Computed values

According to optB86b-vdW on r2SCAN geometries, nickel impurity atoms dissolved in HfB$_{2}$ (No. 191) (rich limits from the elemental reference phases or the onset of spontaneous vacancy formation, neglecting secondary compound phases) (remark: the same calculation in r2SCAN missed its lab check; may not be converged with the cell's size; this route is in doubt) has an equilibrium activation energy of diffusion by Hf vacancies, from its most stable site (Hf-rich) of 13.26 eV and an equilibrium activation energy of diffusion by Hf vacancies, from its most stable site (B-rich) of 6.11 eV.

According to DFT-r2SCAN, silver impurity atoms dissolved in HfC (No. 225) (rich limits from the elemental reference phases or the onset of spontaneous vacancy formation, neglecting secondary compound phases) (remark: this method missed its lab check; this route is in doubt) has an equilibrium activation energy of diffusion by Hf vacancies, from its most stable site (Hf-rich) of 14.70 eV and an equilibrium activation energy of diffusion by Hf vacancies, from its most stable site (C-rich) of 10.37 eV.